Simulation summary

* non-crystalline In–Ga–Zn oxide with [In]:[Ga]:[Zn] = 10:1:1, In atom (with a share of the trapped electrons; neighbours O at 2.17, 2.19, 2.20 and 2.39 Å; nearest metal In at 2.97 Å; 1.95 Å from the defect) at an O vacancy holding one H (charge -1; as H on metal; the missing O was bonded to 3 In and 1 Zn; nearest metals In at 1.7 Å, In at 2.0 Å, In at 2.3 Å, In at 3.5 Å and In at 3.9 Å): HSE06 on r2SCAN geometries (remark: such values missed their lab check, which had only other elements; a learned potential made the glass; it may ionize in a larger cell; metals trap two of the electrons, and in HSE06 such forms are almost never as stable as charge +1) ¹¹⁵In NQCC (C_Q) -253 MHz, η (EFG) 0.73
* La-doped wurtzite ZnO with La on 4.17% of cation sites and charge-compensating vacancies on 2.08% of cation sites, stress-free, one quasi-random Zn45La2O48 cell, single domain: r2SCAN+rVV10 clamped-ion piezoelectric coefficient e33 -0.67 C m⁻², ion-relaxation contribution to e33 2.12 C m⁻², C33 at fixed internal atomic coordinates 301 GPa
* 4H-SiC(0001):H, reaction AlCH3(g) + H* → AlH(CH3)* (insertion in a surface bond) at a surface Si atom, 0.98 nm² cell: transition-state theory on rev-vdW-DF2//r2SCAN+rVV10 (remark: not checked against measurements) log10 of the reaction rate per free site in s⁻¹ from the gas at 1 Torr and 1100 °C 1.4, log10 of the reaction rate per free site in s⁻¹ from the gas at 1 Torr and 1350 °C 1.6, log10 of the reaction rate per free site in s⁻¹ from the gas at 1 Torr and 1600 °C 1.9
* CuAu-I ordered GaInAs2 in P-4m2, Ir incorporated on the Ga sublattice, net spin 1 μB at charge +1 and 2 μB at charge 0: HSE06 + one-dimensional multiphonon theory (remark: the spin is unsure; from an extrapolated curve; such values missed their lab check badly, and real capture can be far faster) σp(T = 300 K) for direct multiphonon capture of a hole at a defect of charge 0 1.7e-15 cm², σp(T = 150 K) for direct multiphonon capture of a hole at a defect of charge 0 2.3e-16 cm², σp(T = 450 K) for direct multiphonon capture of a hole at a defect of charge 0 4e-15 cm², hole capture coefficient Cp at 300 K by direct multiphonon capture, initial charge state 0 3e-08 cm³/s, local Arrhenius activation energy of the cross-section for capturing a hole at charge 0, near 300 K 0.06 eV
* isolated system of one neutral cobalt atom and one neutral tellurium atom, lowest electronic state found, spin-unrestricted: scalar-relativistic r2SCAN ⟨S²⟩ at 0.3 Å 0.76, ⟨S²⟩ at 0.35 Å 1.76, ⟨S²⟩ at 0.4 Å 0.75, ⟨S²⟩ at 0.45 Å 0.76, ⟨S²⟩ at 0.5 Å 0.76, ⟨S²⟩ at 0.6 Å 0.76
* amorphous InGaZnO4 of low density (4.75 g/cm³), O atom (neighbours Zn at 2.08 Å (which has 4 O), In at 2.08 Å (5 O), In at 2.12 Å (4 O), Ga at 2.12 Å (5 O)), defect-free, quenched sample 6: LAK ΔSCF on r2SCAN geometries (remark: not checked against measurements; a learned potential made the glass) core-electron binding energy shift ΔCEBE of O 1s from the O mean in the defect-free film 0.03 eV
* bond cleavage in H2O* yielding OH* and H* on the (0001) facet of Ru after preadsorption of 1.9 C5H4Et per nm², 1.59 nm² cell: r2SCAN+rVV10//rev-vdW-DF2 (remark: the same calculation in rev-vdW-DF2 missed its lab check on clean surfaces' barriers; the clean surface's cell may differ in width) ETS(covered) − ETS(clean), both relative to the gas phase -0.09 eV
* dissociation of adsorbed Rh(CH2CHCH2) into adsorbed Rh and adsorbed CH2CHCH2 on the mixed Al/Rh-terminated RhAl(110) surface: harmonic transition-state theory on rev-vdW-DF2 (remark: this method missed its lab check on barriers; DFT didn't follow the whole path) decadic logarithm of the forward rate coefficient in s⁻¹ at 200 °C 2.6, decadic logarithm of the forward rate coefficient in s⁻¹ at 300 °C 4.4, decadic logarithm of the forward rate coefficient in s⁻¹ at 400 °C 5.7, log10 of the site-normalized backward rate constant in s⁻¹ at unit coverages, 300 °C 6.9
* atomic F adsorbed on chlorinated α-Al2O3(0001), with 5.1 terminal Cl and 5.1 bridging OH per nm², coverage 0.73 per nm², reacted: on 1 Al, Cl came loose from the slab, and in the surface 1 Al-Cl bond opened: r2SCAN+rVV10 (remark: not checked against measurements; other products may be lower) ΔE_ads, reactive, from the gas phase (exothermic < 0) -2.43 eV
* Pt/a-ZrO2/Pt junction with (111)-oriented electrodes, Zr atom (bonded to 5 O at 2.01 to 2.46 Å and 1 Pt at 2.67 Å; 2.5 Å into the amorphous ZrO2 from the electrode's outer plane) in a stack: LAK ΔSCF on r2SCAN geometries (remark: atoms' shifts narrowly missed their lab check; one small model of the interface; the shift's zero is unsure by a few tenths of an eV) ΔEB(Zr 3d) relative to the a-ZrO2 average taken 3–5.5 Å from the metal electrode -0.19 eV
* (011) twin boundary of MnP-structure NiSi doped with F on an interstitial site, one solute atom per 0.66 nm²: GGA-PBEsol (remark: not checked against measurements) Δ(2γ_int) per solute atom in the Rice-Wang model, solute at its most stable site on either fracture surface (negative = embrittling) -4.94 eV
* SiH4 adsorbed on W(110): optB88-vdW//rev-vdW-DF2 (remark: the same calculation in rev-vdW-DF2 missed its lab check) adsorption energy E_ads (negative = bound) -2.46 eV
* cyclo[C(CHCH2)CHCH(O)CHCHCH]_ad + O_ad → cyclo[C(CCH2)CHCH(O)CHCHCH]_ad + OH_ad on the (111) surface of Mo: RPBE//rev-vdW-DF2 Ea relative to separately adsorbed reactants 0.96 eV
* moly disilicide in I4/mmm, phosphorus atoms randomly occupying silicon lattice sites, 12.2 per 100 lattice sites, or 18% of the Si sites: GGA-PBEsol typical P–P nearest-neighbor distance 2.70 angstrom, typical dNN(P→Mo) 2.55 angstrom, typical dNN(P→Si) 2.60 angstrom, typical Mo–Mo nearest-neighbor distance 3.15 angstrom, typical dNN(Mo→Si) 2.59 angstrom, typical Si–Si nearest-neighbor distance 2.58 angstrom
* bare Mo(110) versus chlorinated monoclinic HfO2(-111), with 2.3 terminal Cl and 6.9 bridging Cl per nm², initial uptake of MoOCl4 with no inhibitor, precursor at 10 Pa: transition-state theory on rev-vdW-DF2//r2SCAN+rVV10 (no better than guessing on published processes) (remark: this method missed its lab check on sticking probabilities; first steps on ideal surfaces, not a film's selectivity; the limits are for a further step that takes 1 s or no time; this approach missed its lab check on selectivity; uptake on Mo(110) may be too high) lower limit of log10 of the uptake rate on Mo(110) over that on chlorinated HfO2 (250 °C) 10.0, lower limit of log10 of the uptake rate on Mo(110) over that on chlorinated HfO2 (400 °C) 8.9, lower limit of log10 of the uptake rate on Mo(110) over that on chlorinated HfO2 (550 °C) 8.2, upper limit of log10 of the uptake rate on Mo(110) over that on chlorinated HfO2 (250 °C) 18.5, upper limit of log10 of the uptake rate on Mo(110) over that on chlorinated HfO2 (400 °C) 18.2, upper limit of log10 of the uptake rate on Mo(110) over that on chlorinated HfO2 (550 °C) 18.0
* polar orthorhombic (Pca21) Hf0.5Zr0.5O2 with Ga on 6.25% of the cation sites and compensating vacancies on 1.56% of the O sites, clamped to the polar phase's (111) plane at +3% biaxial strain, in its own lowest orientation, one quasi-random Hf15Zr15Ga2O63 cell: r2SCAN+rVV10 (remark: the best-oriented polar phase is strongly distorted) effective coordination of Ga atoms 5.1, mean bond length at Ga sites 1.976 angstrom, effective coordination of Hf atoms 6.4, mean bond length at Hf sites 2.134 angstrom, effective coordination of Zr atoms 6.3, mean bond length at Zr sites 2.140 angstrom
* free-standing (100)-cut slab of CaF₂-type CeO2 (Fm-3m) containing 6 cation planes, with 4 H2O taken up on each face per 29 Å² cell: one-shot HSE06 on r2SCAN+rVV10 orbitals and geometries (remark: not checked against measurements; some molecules are loosely bound and turn easily; sensitive to the arrangement of H) ionization energy shift with respect to the bare film (referenced to the bulk band edge, average of both faces) -0.27 eV
* Rh(C2H4)2Cp adsorbed on Rh(111) precovered with 10.2 O per nm², 1.57 nm² cell: optB88-vdW//rev-vdW-DF2 (remark: the same calculation in rev-vdW-DF2 missed its lab check on clean surfaces) formation energy (against Rh(C2H4)2Cp(g)) -1.45 eV
* the gas-phase ligand exchange Ga(CH3)3 + Si2H6 → GaH(CH3)2 + CH3SiH2SiH3: transition-state theory with Eckart tunneling on PW6B95-D3(BJ)//ωB97X-D3(BJ) (remark: not checked against measurements) log10 k at 100 °C (high-pressure limit, k in cm³ molecule⁻¹ s⁻¹) -29.9, log10 k at 200 °C (high-pressure limit, k in cm³ molecule⁻¹ s⁻¹) -26.6, log10 k at 300 °C (high-pressure limit, k in cm³ molecule⁻¹ s⁻¹) -24.5, log10 k at 400 °C (high-pressure limit, k in cm³ molecule⁻¹ s⁻¹) -23.0
* Al in Fm-3m, F migration by the interstitial mechanism: r2SCAN+rVV10 + harmonic transition-state theory on rescaled r2SCAN geometries and vibrations (remark: not checked against measurements; most of the impurity would be trapped at vacancies, so a measured diffusivity would be lower) log10 diffusivity (m²/s, T = 100 °C) -14.8, log10 diffusivity (m²/s, T = 400 °C) -11.3, log10 diffusivity (m²/s, T = 800 °C) -9.6, effective activation energy of diffusivity, −kB d(ln D)/d(1/T), at 400 °C 0.60 eV, common logarithm of the diffusion frequency factor D₀ in m²/s at 400 °C -6.8
* amorphous In-Ga-Zn oxide (In:Ga:Zn = 3:1:1), O atom (neighbours Ga at 1.86 Å (which has 4 O), Ga at 2.06 Å (4 O), In at 2.18 Å (6 O), In at 2.33 Å (6 O); 2.35 Å from the defect) at an O vacancy (charge 0; the missing O was bonded to 1 In and 2 Ga; nearest metals Ga at 1.6 Å, In at 1.7 Å, Ga at 2.4 Å, Zn at 2.6 Å and In at 3.4 Å): r2SCAN ΔSCF (remark: not checked against measurements; a learned potential made the glass) core-electron binding energy shift ΔCEBE of O 1s from the O mean in the defect-free film 0.53 eV
* NH2-functionalized (101) face of α-cristobalite SiO2 (4.9 groups/nm²), band of the umbrella of CH3 bonded to Si (3 modes per cell) at the reacting site after the step N-H* + SiMe3(NMe2) → N-SiMe3* + HNMe2, 1.6 nm² cell: GGA-PBEsol (remark: such values missed their lab check in r2SCAN+rVV10; one of several forms of this termination; the product may have lower forms) harmonic band position averaged over modes with intensities as weights 1199 cm^-1
* In3AlAs4 (indium aluminum arsenide) in P-43m, Sn incorporated on the Al sublattice, an ordered alloy, with the pure elements as reservoirs: HSE06 hybrid DFT (remark: not checked against measurements) midgap formation energy 0.92 eV, energetically most favorable charge state, Fermi level halfway between VBM and CBM 1 e, defect formation energy at the valence band maximum (q = +1) 0.41 eV
* gaseous c-C4H2F6⁻, doublet, much stretched, anion of: 1,1,2,2,3,3-hexafluorocyclobutane: ωB97X-D3(BJ) (remark: the ion is at best metastable) least positive fluorine partial atomic charge (Hirshfeld) -0.48 e, highest Hirshfeld charge on any F atom -0.10 e, minimum F atomic spin population (Hirshfeld) 0.02, highest Hirshfeld atomic spin density on any F atom 0.27
* bare Si(100), with buckled dimers (p(2×2)), band of the antisymmetric C-H stretch of CH2 bonded to C and N (the lower in wavenumber of 2 such; one mode per cell) at the reacting site after the step Hf(NEtMe)4 → Hf(NEtMe)3* + NEtMe*, 1.2 nm² cell: GGA-PBEsol (remark: the product may have lower forms) ⟨d⟩ of the stretching bonds 1.118 angstrom
* non-crystalline Ga2O3, one H2O molecule, at one cell's bottleneck, centred 1.86 Å from the nearest atom of the undisturbed glass, closest contact H to O 1.37 Å: r2SCAN+rVV10 (remark: not checked against measurements; a learned potential made the glass; for the intact gas, which may also react with the glass; the gas reacts beyond the saddle; one of the path's saddles is unconfirmed, so the barrier may be too low) permeation barrier (highest point on the lowest-barrier path through the glass, relative to the free gas) 2.11 eV, ZPE correction to the permeation barrier 0.13 eV
* intact O2 molecule in the interstitial space of amorphous In–Ga–Zn oxide (In/Ga/Zn = 4/2/3), at a site beside a void where it rests at charge 0 as a triplet O2 molecule, with O bonded to no metal, and O bonded to no metal, Fermi level at the conduction band minimum, against O2 gas: DD-PBE0 (remark: a learned potential made the glass; not checked against measurements, and a related check on crystals missed; without dispersion; one site in one model) defect formation energy E^f[X^q] for q = 0 0.91 eV, defect formation energy E^f[X^q] for q = -1 -0.51 eV, defect formation energy E^f[X^q] for q = -2 -1.35 eV
* gaseous OsOCl⁺, triplet, cation of: chlorooxoosmium: ωB97X-D3(BJ) (remark: a ground state's spin is unsure) net Hirshfeld charge on the Os atom 0.89 e, net Hirshfeld charge on the O atom -0.03 e, net Hirshfeld charge on the Cl atom 0.15 e, Hirshfeld atomic spin population of osmium 1.75, Hirshfeld atomic spin population of oxygen 0.12, Hirshfeld atomic spin population of chlorine 0.13
* amorphous ternary oxide containing gallium and zinc in a mole ratio of 1 to 2, hydroxyl's O at interstitial H (charge -1; with two electrons trapped on metals): r2SCAN ΔSCF (remark: a learned potential made the glass; some sites may ionize in a larger cell; some sites include a lasting rearrangement of the glass; most sites are probably less stable than at charge +1) O 1s XPS BE shift variability between sites (1 SD, n = 8) 0.60 eV
* Ge-doped zinc-blende Al0.75Sc0.25N (12.5% of cation sites) with 4.17% compensating cation vacancies, stress-free, one quasi-random Al28Sc12Ge6N48 cell: r2SCAN+rVV10 (remark: not checked against measurements) unit-cell parameter a 4.507 angstrom
* amorphous ternary oxide containing indium and gallium in a mole ratio of 1 to 1, O atom (bonded to 2 In and 1 Ga; to 3 In and 1 Ga without the defect; 2.64 Å from the defect) at an O vacancy (charge +2; the missing O was bonded to 3 In and 1 Ga; nearest metals In at 2.2 Å, Ga at 2.3 Å, In at 2.5 Å, In at 2.6 Å and Ga at 3.8 Å): HSE06 on r2SCAN geometries (remark: such values missed their lab check; a learned potential made the glass) ¹⁷O QCC (C_Q) 4.78 MHz
* ligand dissociation step Mo(cyclo[CCHCHCHCH])(ad) → cyclo[CCHCHCHCH](ad) + Mo(ad) on the Si-terminated (110) facet of Mo3Si: harmonic transition-state theory on r2SCAN+rVV10//rev-vdW-DF2 (remark: the same calculation in rev-vdW-DF2 missed its lab check on barriers; a much lower path may exist) decadic logarithm of the forward rate coefficient in s⁻¹ at 200 °C -14.4, decadic logarithm of the forward rate coefficient in s⁻¹ at 300 °C -9.4, decadic logarithm of the forward rate coefficient in s⁻¹ at 400 °C -6.0, log10 of the site-normalized backward rate constant in s⁻¹ at unit coverages, 300 °C 5.2